First-principles data

1. C12H4F4At2O2 (space group P-1, triclinic): optPBE-vdW hole mass (harmonic mean over directions) 4.127 m_e
2. SiO2 (space group P1, triclinic), under uniaxial strain of +1% in the [100] direction: r2SCAN (remark: doubtful) hole mass (harmonic mean over directions) 4.633 m_e